Computed values

At the r2SCAN level, a (20-21)-oriented surface of manganese iridium germanide (Mn3Ir4Ge) [P-6m2, no. 187] shows a surface energy σ of 2.03 J/m².
At the r2SCAN level, a (20-21)-oriented surface of manganese ruthenium silicide (MnRuSi) [P-62m, no. 189] shows a surface energy σ of 2.16 J/m².
At the r2SCAN level, the (20-21) surface of MnGe [P63/mmc] shows a surface energy σ of 1.35 J/m².
According to r2SCAN+rVV10, a (20-1)-oriented surface of niobium selenide (NbSe3) [P2_1/m, no. 11] has a surface energy σ of 0.30 J/m².
At the r2SCAN level, the (211) LiBeGe14Bi surface [F-43m, no. 216] shows a surface energy σ of 0.92 J/m².
According to r2SCAN, the (01-13) intermetallic Nb2W3Mo4 surface [P-3m1, no. 164] has a surface energy σ of 3.57 J/m².
At the r2SCAN level, a (210)-oriented surface of protactinium ruthenium boride (PaRu3B) [Pm-3m, no. 221] shows a surface energy σ of 2.65 J/m².
At the r2SCAN+rVV10 level, a (031)-oriented surface of sodium cadmium oxide (Na4CdO3) [Imm2, no. 44] (remark: may be polar) shows a surface energy σ of 0.72 J/m².